First-principles data

HSE06 hybrid DFT gives a (110)-oriented surface of monoclinic barium ruthenium oxide (BaRu<sub>2</sub>O<sub>8</sub>) (C2/m) (9.4-Å-thick slab) an EA of 5.98 eV.
DFT-LDA predicts that the (110) surface of Pb2CdSnTe4 (P4mm) (6.3 Å film) has an EA of 4.42 eV.
HSE12s predicts that the (11-20) trigonal HgZn<sub>3</sub>STe<sub>3</sub> surface (P3m1) (8.5-Å-thick slab) has an EA of 3.53 eV.
mTASK predicts that the (001) monoclinic AuAsTe surface (C2/m) (13.1-Å-thick slab) has an EA of 4.04 eV.
SCAN+rVV10 predicts that the (010) monoclinic Cu<sub>2</sub>HgGeSTe<sub>3</sub> surface (Cm) (8.5-Å-thick slab) has an EA of 4.26 eV.
r2SCAN meta-GGA gives the (111) surface of K2Po (Fm-3m) (4.8 Å film) an EA of 1.36 eV.
r2SCAN meta-GGA gives the point defect Se<sub>Br</sub> in a sheet of cadmium manganese bromide (CdMn<sub>2</sub>Br<sub>6</sub>) (1 out of 24) an EA of 5.98 eV.
r²SCAN+SOC predicts that a freestanding sheet of In<sub>2</sub>Sb<sub>4</sub>Se<sub>4</sub>Te<sub>5</sub> (remark: doubtful) has an EA of 4.75 eV.
HSE06 hybrid DFT gives a (11-20)-oriented surface of rhombohedral barium osmium fluoride (BaOsF<sub>6</sub>) (R-3) (3.7-Å-thick slab) an EA of 4.05 eV.
DFT-LDA predicts that the (100) tetragonal Cs<sub>2</sub>CuBrCl<sub>6</sub> surface (I4/mmm) (15.0-Å-thick slab) has an EA of 6.21 eV.
HSE06 hybrid DFT gives the (100) monoclinic strontium orthosilicate surface (P2<sub>1</sub>/m) (10.4-Å-thick slab) an EA of 1.78 eV.
DFT-LDA predicts that a (100)-oriented surface of tetragonal sodium lithium silver iodide (NaLi<sub>2</sub>AgI<sub>4</sub>) (I-42m) (6.6-Å-thick slab) has an EA of 3.08 eV.
DFT-LDA gives a freestanding sheet of tungsten ditelluride an EA of 4.02 eV.
DFT (PBEsol) predicts that a (001)-oriented surface of monoclinic copper tin bismuth selenide (CuSnBiSe<sub>3</sub>) (P2<sub>1</sub>/m) (8.8-Å-thick slab) has an EA of 3.92 eV.
r²SCAN+rVV10 gives the (010) orthorhombic scandium(III) sulfide surface (Fddd) (7.7-Å-thick slab) an EA of 4.27 eV.
SCAN+rVV10 predicts that the (10-11) surface of Sc2Te3 (R-3c) (8.9 Å film) has an EA of 4.34 eV.